{"compound": "FePtNi4", "space_group": "#156", "system": "(0001) biaxial strain, ε = -0.5%", "method": "DFT-PBEsol", "cell volume per atom [Å3/atom]": 11.5}